PBE predicts that the Bi_Hf defect in a sheet of HfTiS2Se2 (16.7% Bi) has a DOS within ~0.4 eV of EF of 0.148 states/eV per atom.
PBE gives Ge2STe (Pm) (under +0.8% of biaxial strain in the (001) plane (on the ordered crystal's own axes)) an a of 4.384 Å, a cell length b of 4.039 Å and a cell parameter along the c axis of 6.051 Å.
PBE0@PBE gives Na3Li5O4 (P-43m) a calculated band gap of 5.73 eV.
PBE predicts that MgScGaO4 (11-20) (R3m) (4.9 Å film) has an ionization potential (IP) of 5.65 eV.
LDA predicts that alpha-tantalum hemicarbide (11-20) (7.7 Å film) has a DOS within ~0.2 eV of EF of 0.643 states/eV per atom.
MACE-MPA-0 (machine-learned potential) predicts that the (001) surface plane of MgO (magnesium oxide) (Fm-3m) (6.3 Å film) has an E_surf of 0.79 J m⁻². In the lab, it shows a surface energy of 1.15 J/m² ((001) face, extrapolated to 0 K).
rev-vdW-DF2 predicts that an isolated sheet of SnSTe (P3m1) (2 layers) has a cleaving energy of 0.33 J m⁻².
PBEsol gives Mg3Zn2O5 (100) (C2/m) (8.6 Å film) an E_surf of 2.67 J m⁻².
PBE predicts that a (110)-oriented film of MoNi (about 11 Å thick ({100} on the underlying cubic axes)) has a work function φ of 4.03 eV.
r2SCAN gives the Al_Pd[0] defect in δ-Pd2Al3 (30-atom cell, Pd-rich) (remark: doubtful: it includes the strain energy of another functional's geometry) an E_form of 3.43 eV.
revPBE predicts that tetragonal hafnium oxide (101) (11.7 Å film) has a calculated band gap of 4.33 eV. Experiment gives bulk HfO2 (phase not stated) a band gap of 5.55 eV.
PBEsol gives Ga substituting for Pb in PbF2 (Immm) (under +1.6% of biaxial strain in the (110) plane, 1 in 8) (remark: doubtful) a substitutional energy of 1.49 eV.
PBE predicts that the V_O[0] defect in TiO2 (titanium dioxide) (Fd-3m) (24-atom cell, O-rich) has an E_form of 6.05 eV.
PBEsol predicts that the V_In[0] defect in 2H-copper indium oxide (32-atom cell) has a total spin magnetic moment of the cell of 2.999 Bohr magnetons and a highest spin magnetic moment among all atomic sites of 0.225 Bohr magnetons.
HSE06 predicts that a sheet of Hf4Se3STe4 (remark: doubtful: the step to a band edge, which was taken from another method's bands, may not hold here) has an electron affinity χ of 4.67 eV.
PBE gives ε-iron monosilicide (001) (8.8 Å film) a magnetic moment of 0.26 Bohr magnetons per atom.
r2SCAN predicts that Cd2SeTe (100) (P4/nmm) (8.3 Å film) has an electron affinity χ of 3.75 eV.
r2SCAN gives Hf2MoWO10 (Cm) an average nearest-neighbor distance around Mo (CN = 6) of 1.919 Å and an average nearest-neighbor distance around W (CN = 6) of 1.921 Å.
RPBE+D3 gives the (110) surface plane of LiGaO2 (lithium gallate) (P4/mmm) (8.5 Å film) (remark: doubtful: it includes the strain energy of another functional's geometry) an E_surf of 0.46 J m⁻².
PBE+D3(BJ) gives Sr3As4 (010) (Fdd2) (4.4 Å film) (remark: doubtful: it includes the strain energy of another functional's geometry) an E_surf of 0.69 J m⁻².
PBEsol gives Na2Mg2SbAs (110) (Pmma) (4.5 Å film) a calculated band gap of 1.00 eV.
PBE predicts that a neutral S-on-Re antisite in Re3As2S3 (P-62m) (24-atom cell, from the pure elements) (remark: doubtful: it includes the strain energy of another functional's geometry) has an E_form of 0.90 eV.
r²SCAN+D3(BJ) predicts that an isolated sheet of δ-gallium selenide (2 layers) has a mean NN distance of 2.445 Å, a distance between the outermost atomic planes of 12.79 Å and an average interlayer distance d of 8.041 Å.
PBEsol predicts that PbBi (110) (P4/mmm) (9.8 Å film) has a mean NN distance of 3.328 Å, a film thickness (nucleus to nucleus) of 7.158 Å and a shortest interatomic distance of 3.291 Å.